{"formula": "Ag₂TeS(100) surface", "sg": "Cmc2₁", "case": "8.9 Å film", "xc": "HSE12s", "calculated smallest direct gap [eV]": 1.615}
{"formula": "SnGeSeTe(010) surface", "sg": "R3m", "case": "10.4 Å film", "xc": "PBEsol", "electron affinity [eV]": 4.2}
{"formula": "MgMnPd₆(100) surface", "sg": "I4mm", "case": "3.9 Å film", "xc": "PBEsol+DMFT", "largest lasting moment of a d shell in the paramagnet [μB]": 4.249, "largest instantaneous moment of a d shell [μB]": 4.309}
{"formula": "Ni5GaAs", "sg": "P4/mmm", "case": "Si substituting for As, 1 in 4", "xc": "HSE06", "substitution energy [eV]": -0.1}
{"formula": "Ru₂CuZn₉", "sg": "P4/mmm", "case": "neutral Zn_Cu defect, 48-atom cell, from the pure elements", "xc": "MACE-MPA-0 (machine-learned potential)", "defect formation energy [eV]": 0.1}
{"formula": "Ti₅Ru(101̄0) surface", "sg": "P6₃/mmc", "case": "14.1 Å film", "xc": "r2SCAN+SOC", "remark": "doubtful: it includes the strain energy of another functional's geometry", "surface energy [J/m²]": 1.7}
{"formula": "indium nitride (InN)", "case": "Ag_In defect, 1 in 18", "xc": "optB88-vdW", "remark": "doubtful: it includes the strain energy of another functional's geometry", "substitution energy [eV]": 4.1}
{"formula": "Ba₂TiSnO₆", "sg": "Fm3̄m", "xc": "AM05", "volume [Å³ per atom]": 13}
{"formula": "1T-VS2", "sg": "P-3m1", "case": "Te substituting for V, 25% Te", "xc": "r2SCAN+D3(BJ)", "density of states within about 0.4 eV of the Fermi level [states/eV per atom]": 0.338, "spin polarisation near the Fermi level [%]": 80.76, "net spin moment of the cell [μB]": 3.001, "largest spin moment on one atom [μB]": 1.284}
{"formula": "Sc2InAlN4", "sg": "Cmmm", "case": "Hf substituting for Sc, 1 in 8", "xc": "HSE06", "remark": "doubtful: it includes the strain energy of another functional's geometry", "substitution energy [eV]": 0.6}
{"formula": "LaTeO₄F(010) surface", "sg": "C2/m", "case": "7.6 Å film", "xc": "SG4", "remark": "doubtful: it includes the strain energy of another functional's geometry", "surface energy [J/m²]": 0.3}
{"formula": "BaPdO3", "sg": "C2/m", "xc": "PBEsol", "shear modulus (Hill average) [GPa]": 31.12, "Young's modulus (Hill average) [GPa]": 82.96, "Poisson's ratio (Hill average)": 0.333, "longitudinal speed of sound in a polycrystal [km/s]": 4.329, "transverse speed of sound in a polycrystal [km/s]": 2.167}
{"formula": "Be₂Zr", "sg": "Cmmm", "xc": "r2SCAN", "lattice constant a [Å]": 3.815, "lattice constant b [Å]": 6.606, "lattice constant c [Å]": 3.250, "density [g/cm³]": 4.430, "mean distance to the nearest neighbour [Å]": 2.380, "mean distance from Zr to its 12 nearest neighbours [Å]": 2.737, "lab value": "Be2Zr (P6/mmm): density = 4.429 g/cm³ (X-ray density)"}
{"formula": "ZrSn₄S₄Se₆", "sg": "P3m1", "case": "Sb_Se defect (site 4 of 6), 1 in 18", "xc": "r2SCAN+D3(BJ)-ATM", "remark": "doubtful: the moment doesn't fit the electron count, so bands are partly filled on this k-mesh", "net spin moment of the cell [μB]": 0.750, "largest spin moment on one atom [μB]": 0.175}
{"formula": "FeNi₇", "sg": "P6̄m2", "case": "Ag_Ni defect (site 1 of 4), 3.57% Ag", "xc": "PBEsol", "remark": "doubtful: differences from other cells or methods may come from unequal k-meshes, smearings or other settings", "density of states within about 0.4 eV of the Fermi level [states/eV per atom]": 1.463, "spin polarisation near the Fermi level [%]": -58.50, "net spin moment of the cell [μB]": 25.64}
{"formula": "InGaAlSb₃", "sg": "Pm", "case": "Zn_Al defect (site 2 of 2), 1 in 4", "xc": "PBEsol", "substitution energy [eV]": 0.4}
{"formula": "La₂Pd₃IrSn₄", "sg": "C222", "case": "Zn_Pd defect (4-fold site), 1 in 9", "xc": "r2SCAN", "density of states within about 0.4 eV of the Fermi level [states/eV per atom]": 0.525}
{"formula": "Hf₄Co₇Ge₆", "sg": "Im3̄m", "case": "W_Hf defect, 1 in 8", "xc": "r2SCAN", "remark": "doubtful: the cells may be in different spin or electronic states, so their differences needn't come from the stated change", "lattice constant a [Å]": 7.769, "mean distance from the doped site to its 12 nearest neighbours [Å]": 2.737, "change in volume per atom [%]": -0.412}
{"formula": "TiMo₂RuN₄(112̄0) surface", "sg": "P3̄m1", "case": "4.3 Å film", "xc": "r2SCAN", "work function [eV]": 3.9}
{"formula": "Heusler ScPd2In", "sg": "Fm-3m", "case": "Au substituting for Pd, 1 in 16", "xc": "optPBE-vdW", "density of states within about 0.4 eV of the Fermi level [states/eV per atom]": 0.547}
{"formula": "K₂GeI₄", "sg": "Fmmm", "xc": "GW (G₀W₀@r2SCAN)", "calculated band gap [eV]": 1.6}
{"formula": "Y₂Zn₂In", "sg": "P4/mbm", "case": "Sc_Y defect, 1 in 12", "xc": "r2SCAN+D3(BJ)", "density of states within about 0.4 eV of the Fermi level [states/eV per atom]": 0.656}
{"formula": "HfCrSi(010) surface", "sg": "Pnma", "case": "6.8 Å film", "xc": "r2SCAN+rVV10", "work function [eV]": 4.1}
{"formula": "Ti₆RhCu", "sg": "Fmmm", "xc": "r2SCAN", "density of states within about 0.4 eV of the Fermi level [states/eV per atom]": 0.980}